DFT (PBEsol) predicts that InGeSb2 (R-3m) has an atomic volume of 25.5 Å³ per atom. r2SCAN+SOC predicts that AuSn2Bi (C2/m) has a density of electronic states g(E) within roughly 0.4 eV on either side of the Fermi level of 0.449 states/eV per atom. DD-r2SCANH gives Sr2CdO3 (P-3m1) a calculated VBM–CBM gap of 4.70 eV. PET-OMat-S (machine-learned potential) gives InSb-I (+1.2% strain applied along the [001] axis) a ΔE vs. the undeformed cell of 0.479 meV/atom and a uniaxial normal stress (compression negative) of 0.323 GPa. GFN1-xTB (tight binding) gives B7NAs6 (R3) an atomic volume of 11.8 Å³ per atom. r2SCAN meta-GGA predicts that MgHg2BeTe4 (P-4m2) (remark: without LO-TO splitting) has a maximum zone-center phonon frequency (no LO-TO splitting) of 415 1/cm. DFT-LDA gives CrAlH6 (R-3) a maximum site-projected spin moment of 2.676 Bohr magnetons. G0W0+BSE gives GeH3Cl (Cmc21) a lowest direct exciton binding energy of 1.556 eV, an energy of the first bright exciton of 6.814 eV and a real part of the complex refractive index at 589 nm with excitonic effects of 1.655. HSE06 hybrid DFT gives tetragonal MoO2 a density of electronic states g(E) within roughly 0.2 eV on either side of the Fermi level of 0.073 states/eV per atom, an electron spin polarization in an energy window around E_F of 100 % and a maximum site-projected spin moment of 1.354 Bohr magnetons. r2SCAN+SOC gives HfRe (Pm-3m) an atomic volume of 17.4 Å³ per atom. DFT (PBEsol) gives In2Ga2AlSb5 (I-4m2) a Hill-averaged shear modulus G_H of 25.45 GPa, an E_VRH of 64.84 GPa, a C11 of 86.04 GPa, a C12 of 21.19 GPa, a C13 of 36.02 GPa and a C33 of 71.15 GPa. r2SCAN meta-GGA predicts that Ga3PAsSb (P3m1) has a ρ_calc of 5.068 g/cm^3, an average nearest-neighbor distance of 2.449 Å, a cell parameter a of 4.070 Å, a c-axis lattice parameter of 19.95 Å and an avg. NN distance at the Ga site (4 neighbors) of 2.495 Å. PET-MAD-S 1.6 (machine-learned potential) gives Cd2Mg2SeS3 (C2) a min. optical phonon freq. at Γ (imag. as negative) of 64.11 1/cm. HSE06 hybrid DFT predicts that Mg2LaZn4 (I4/mmm) has a calculated VBM–CBM gap of 0.00 eV. HSE12s predicts that B20 CoSi (-2.4% strain applied along the [110] axis) has a calculated VBM–CBM gap of 0.00 eV. OFR2 gives CoNi3Te8 (R-3) a density of electronic states g(E) within roughly 0.4 eV on either side of the Fermi level of 0.631 states/eV per atom.